Calculated properties

Formula, Space group, Case, Method, Remark, Electron effective mass m* [m₀]
MgZn2O3, "Cm, No. 8", uniaxial strain ∥ [100]: +1.6%, PBE, doubtful: the differences between the cells may be largely numerical noise or rounding, 0.23
CsSnI2Br perovskite, P4/mmm, -, PBEsol, doubtful: the gap is so narrow that the bands may be inverted, 0.06
YNbO4, "P-4m2, No. 115", external pressure of 2 GPa, rVV10, doubtful, 0.63
ZrSiC2, "P6_3mc, No. 186", -, GLLB-SC, -, 0.32
ordered InP0.375As0.625, "Pm, No. 6", ordered Pm structure with 46% unlike-atom pairs, r2SCAN, -, 0.03
GeSi5, "P3m1, No. 156", uniaxial strain ∥ [0001]: -2%, LDA, -, 0.28
SnWO5, I4mm, at 3 GPa, PBE, -, 1.41
GeSi6C7, "I-4m2, No. 119", -, PBE, doubtful, 0.33